Simulation summary

When gaseous Rh(C5Me5)(CO) (name: carbonyl(pentamethylcyclopentadienyl)rhodium) is calculated with ωB97M-V//ωB97X-D3(BJ) (remark: not checked against measurements; spin-contaminated; lacks the spin-orbit correction), the first VDE of the corresponding monoanion is 1.55 eV. When gaseous Ni(OH) (name: hydroxonickel) is calculated with B2GP-PLYP-D3(BJ)//ωB97X-D3(BJ) (remark: not checked against measurements; a ground state's spin is unsure; spin-contaminated; an electronic state is unsure), the first VDE of the corresponding monoanion is 1.39 eV. We ran ωB97M-V//ωB97X-D3(BJ) on gaseous WS3 (name: tungsten trisulfide) (remark: not checked against measurements; lacks the spin-orbit correction) and found that its first VDE of the corresponding monoanion is 4.39 eV. We ran ωB97M-V//ωB97X-D3(BJ) on gaseous HfCl(NH2)3 (name: triamidochlorohafnium) (remark: not checked against measurements; the ion is at best metastable) and found that its first VDE of the corresponding monoanion is 0.99 eV. We ran PBE0-D3(BJ)//ωB97X-D3(BJ) on gaseous SiH2(NHMe2) (name: (dimethylamine)dihydridosilicon) (remark: not checked against measurements; the ion is at best metastable) and found that its vertical electron detachment energy of the weakly bound anionic fragment complex is 1.53 eV. When gaseous Si2H5(NiPr2) (name: (diisopropylamino)disilane) is calculated with B2GP-PLYP-D3(BJ)//ωB97X-D3(BJ) (remark: not checked against measurements; the ion is at best metastable), the first VDE of the corresponding monoanion is 0.34 eV. We ran B2GP-PLYP-D3(BJ)//ωB97X-D3(BJ) on gaseous ZrF4(NHMe2) (name: (dimethylamine)tetrafluorozirconium) (remark: not checked against measurements; the ion is at best metastable) and found that its first VDE of the corresponding monoanion is 0.90 eV. When gaseous BCl(NH3) (name: amminechloroboron) is calculated with r2SCAN-D4//ωB97X-D3(BJ) (remark: not checked against measurements; the ion is at best metastable), the vertical electron detachment energy of the weakly bound anionic fragment complex is 1.91 eV. When gaseous Fe(CO)4(PH3) (name: tetracarbonyl(phosphine)iron) is calculated with r2SCAN-D4//ωB97X-D3(BJ) (remark: not checked against measurements), the vertical electron detachment energy of the weakly bound anionic fragment complex is 3.22 eV. When gaseous WCp(CO)(NO) (name: carbonyl(cyclopentadienyl)(nitrosyl)tungsten) is calculated with r2SCAN-D4//ωB97X-D3(BJ) (remark: not checked against measurements), the first VDE of the corresponding monoanion is 1.91 eV. When gaseous ZrF4(thf) (name: tetrafluoro(tetrahydrofuran)zirconium) is calculated with PBE0-D3(BJ)//ωB97X-D3(BJ) (remark: not checked against measurements; the ion is at best metastable), the first VDE of the corresponding monoanion is 1.07 eV. When gaseous SiH2=NH (name: silanimine) is calculated with PBE0-D3(BJ)//ωB97X-D3(BJ) (remark: not checked against measurements), the first VDE of the corresponding monoanion is 1.23 eV. When gaseous BaI (name: barium monoiodide) is calculated with CCSD(T)//ωB97X-D3(BJ) (remark: not checked against measurements; probably a little low, as the bonds to iodine come out too short), the first VDE of the corresponding monoanion is 1.11 eV. We ran CCSD(T)//ωB97X-D3(BJ) on gaseous Ru(C2H4)(CO) (name: carbonyl(ethylene)ruthenium) (remark: not checked against measurements) and found that its first VDE of the corresponding monoanion is 1.69 eV. When gaseous SiCl4 (name: silicon tetrachloride) is calculated with B2GP-PLYP-D3(BJ)//ωB97X-D3(BJ) (remark: not checked against measurements), the first VDE of the corresponding monoanion is 2.80 eV. When gaseous CH2OH (name: hydroxymethyl radical) is calculated with CCSD(T)//ωB97X-D3(BJ) (remark: not checked against measurements; the ion is at best metastable), the first VDE of the corresponding monoanion is 0.62 eV. We ran CCSD(T)//ωB97X-D3(BJ) on gaseous RuOF4 (name: tetrafluorooxoruthenium) (remark: not checked against measurements; a large triples correction; a ground state's spin is unsure) and found that its first VDE of the corresponding monoanion is 4.74 eV. We ran CCSD(T)//ωB97X-D3(BJ) on gaseous RhF (name: rhodium monofluoride) (remark: not checked against measurements; a ground state's spin is unsure; not a one-electron transition, so may not be a spectrum's first strong band) and found that its first VDE of the corresponding monoanion is 1.46 eV. When gaseous IrCp(CO)(SMe2) (name: carbonyl(cyclopentadienyl)(dimethyl sulfide)iridium) is calculated with r2SCAN-D4//ωB97X-D3(BJ) (remark: not checked against measurements; the ion is at best metastable), the vertical electron detachment energy of the weakly bound anionic fragment complex is 1.98 eV. When gaseous Fe(CO)4(CNMe) (name: tetracarbonyl(methyl isocyanide)iron) is calculated with ωB97M-V//ωB97X-D3(BJ) (remark: not checked against measurements), the vertical electron detachment energy of the weakly bound anionic fragment complex is 3.05 eV. We ran CCSD(T)//ωB97X-D3(BJ) on gaseous BCl2(NEtMe) (name: dichloro(ethylmethylamino)borane) (remark: not checked against measurements; the ion is at best metastable) and found that its first VDE of the corresponding monoanion is 0.61 eV. We ran r2SCAN-D4//ωB97X-D3(BJ) on gaseous Mo(NH3) (name: amminemolybdenum) (remark: not checked against measurements; the ion is at best metastable) and found that its first VDE of the corresponding monoanion is 0.26 eV. When gaseous CoI(CO)3 (name: tricarbonyliodocobalt) is calculated with PBE0-D3(BJ)//ωB97X-D3(BJ) (remark: not checked against measurements; probably a little low, as the bonds to iodine come out too short), the first VDE of the corresponding monoanion is 2.57 eV. We ran B2GP-PLYP-D3(BJ)//ωB97X-D3(BJ) on gaseous CoF(CO)3 (name: tricarbonylfluorocobalt) (remark: not checked against measurements; spin-contaminated) and found that its first VDE of the corresponding monoanion is 1.59 eV. When gaseous SiMeF3 (name: trifluoro(methyl)silane) is calculated with r2SCAN-D4//ωB97X-D3(BJ) (remark: not checked against measurements; the ion is at best metastable), the first VDE of the corresponding monoanion is 1.64 eV. We ran B2GP-PLYP-D3(BJ)//ωB97X-D3(BJ) on gaseous RuO2(OH) (name: hydroxodioxoruthenium) (remark: not checked against measurements; spin-contaminated; an electronic state is unsure) and found that its first VDE of the corresponding monoanion is 3.68 eV. When gaseous Zr(NMe2)2 (name: bis(dimethylamido)zirconium) is calculated with PBE0-D3(BJ)//ωB97X-D3(BJ) (remark: not checked against measurements), the first VDE of the corresponding monoanion is 0.38 eV. We ran CCSD(T)//ωB97X-D3(BJ) on gaseous W(CO)(N2) (name: carbonyl(dinitrogen)tungsten) (remark: not checked against measurements) and found that its first VDE of the corresponding monoanion is 1.72 eV. We ran PBE0-D3(BJ)//ωB97X-D3(BJ) on gaseous Rh(NH2) (name: amidorhodium) (remark: not checked against measurements; not a one-electron transition, so may not be a spectrum's first strong band) and found that its first VDE of the corresponding monoanion is 0.86 eV. We ran ωB97M-V//ωB97X-D3(BJ) on gaseous NiI (name: nickel monoiodide) (remark: not checked against measurements; the double hybrid and the other functionals disagree; a ground state's spin is unsure; probably a little low, as the bonds to iodine come out too short) and found that its first VDE of the corresponding monoanion is 1.47 eV. When gaseous ZrCl(NH2)3 (name: triamidochlorozirconium) is calculated with B2GP-PLYP-D3(BJ)//ωB97X-D3(BJ) (remark: not checked against measurements; the ion is at best metastable), the first VDE of the corresponding monoanion is 0.88 eV. When gaseous InH3(NMe3) (name: trihydrido(trimethylamine)indium) is calculated with r2SCAN-D4//ωB97X-D3(BJ) (remark: not checked against measurements; the ion is at best metastable), the vertical electron detachment energy of the weakly bound anionic fragment complex is 1.42 eV.